VCrMnSi (space group F-43m, #216) was studied in OFR2 (remark: doubtful), where its calculated band gap equals 0.00 eV.

Pb2CdSeTe2 (space group P3m1, #156) was studied in HSE06, where its calculated band gap equals 0.72 eV.

Within HSE06, FeCo4Pd3B8 (space group P1, #1) is found to have a calculated band gap of 0.00 eV.

PbCl2-type EuCl2 was studied in HSE06, where its calculated band gap equals 3.27 eV.

AlGa3Se4TeS (space group Pm, #6) was studied in M06-2X, where its calculated band gap equals 5.15 eV.

Within r2SCAN, the (010) surface of HgGa2Se2 (space group C2/m) (3.7 Å film) is found to have a calculated band gap of 1.48 eV.

NaLi3B4C4 (space group P-6m2, #187) was studied in HSEsol, where its calculated band gap equals 0.00 eV.

Within HSE06, the (101) facet of SrY4In5 (space group P4/mmm, #123) (11.1 Å thick) is found to have a calculated band gap of 0.00 eV.

Within HSE06, Ta2CN (space group P-6m2, #187) is found to have a calculated band gap of 0.00 eV.

Within HSEsol, the (10-10) facet of Au5Cu (space group P-62m, #189) (17.0 Å thick) is found to have a calculated band gap of 0.00 eV.

Within PBEsol, the (010) surface of CdZn2Se3 (space group Cc) (6.1 Å film) is found to have a calculated band gap of 1.72 eV.

Within HSE06, Ti2FePtSb2 (space group I-42d, #122) is found to have a calculated band gap of 1.63 eV.

Within PBE0, YGaSc4Al4N10 (space group C2, #5) is found to have a calculated band gap of 2.87 eV.

The (100) surface of BeCdSe2 (space group Pna21) (10.1 Å film) was studied in HSE06, where its calculated band gap equals 2.91 eV.

The (110) facet of HfZrCSi (space group P4/mmm, #123) (10.0 Å thick) was studied in HSE06, where its calculated band gap equals 0.00 eV.

Within HSE06, Ba8SrCa3N4Bi4 (space group I4/mmm) is found to have a calculated band gap of 0.16 eV.

The (11-20) surface of ScSe (space group P-6m2) (16.3 Å film) was studied in HSE06, where its calculated band gap equals 0.00 eV.

The (11-20) facet of Ru3RhPt2 (space group P3m1, #156) (8.1 Å thick) was studied in HSE03, where its calculated band gap equals 0.00 eV.

The (110) facet of Ru2CoCuAl4 (space group P4mm, #99) (6.3 Å thick) was studied in HSE06, where its calculated band gap equals 0.00 eV.

ordered Sr0.5Ca0.5Ag3 (space group Pmm2, #25) was studied in HSE06, where its calculated band gap equals 0.00 eV.

Within HISS, the (11-20) surface of Ac2S2Te (space group P-3m1) (4.8 Å film) is found to have a calculated band gap of 3.12 eV.

Within rev-vdW-DF2, Ca2Pd2Zn (space group C2/m, #12) is found to have a calculated band gap of 0.00 eV.

Within HSEsol, the (100) facet of Na2AgCl3 (space group Immm, #71) (7.9 Å thick) is found to have a calculated band gap of 3.68 eV.

The (010) facet of Sc2Te3 (space group P21/m, #11) (10.1 Å thick) was studied in revTPSS, where its calculated band gap equals 0.84 eV.